Computed values

Crystal & Symmetry & Method & DOS(E$_F$) [per eV per atom] \\
\hline
Pt2Cu3Zn4 & C2/m & DFT-r2SCAN & 0.25 \\